ScAlO3 (I4/mcm), on the lattice of YAlO3
functional: GGA-PBE
mean nearest-neighbour distance: 1.978 Å
mean distance d_avg of the 8 nearest atoms from the Sc site: 2.444 Å

ordered In0.5Ga0.25Al0.25Sb0.25As0.75 (Pmm2), uniaxial ε_[010] = +2%, ε⊥ = 0
functional: GGA-PBEsol
mean nearest-neighbour distance: 2.561 Å
minimum distance from Sb to its nearest neighbors: 2.622 Å
maximum distance from Sb to its first-shell neighbors: 2.789 Å

KO2SV (P4mm), with the lattice vectors of KNbO2S
functional: GGA-PBE
mean nearest-neighbour distance: 2.152 Å
mean distance d_avg of the 5 nearest atoms from the V site: 1.988 Å

BiSb4Tl5 (Cm), with the lattice vectors of In5Sb4Bi
functional: GGA-PBEsol
mean nearest-neighbour distance: 2.831 Å
mean distance d_avg of the 4 nearest atoms from the Tl site: 2.843 Å

B2CoNi (Amm2), +3% equibiaxial strain in (001), other strain components zero
functional: GGA-PBEsol
mean nearest-neighbour distance: 1.950 Å
minimum distance from B to its nearest neighbors: 1.831 Å
maximum distance from B to its first-shell neighbors: 2.190 Å

hexagonal mercury oxide
functional: PBE+D3(BJ)
remark: doubtful
mean nearest-neighbour distance: 2.072 Å
minimum pair distance r_min around Hg sites: 2.072 Å

As2Cr2I2V (C2/m), +2% equibiaxial strain in (001), other strain components zero
functional: GGA-PBEsol
mean nearest-neighbour distance: 2.568 Å
minimum distance from As to its nearest neighbors: 2.460 Å
maximum distance from As to its first-shell neighbors: 2.521 Å

CdCuSSe (R3m), with the lattice vectors of CdMnSSe
functional: GGA-PBEsol
mean nearest-neighbour distance: 2.604 Å
mean distance d_avg of the 6 nearest atoms from the Cu site: 2.573 Å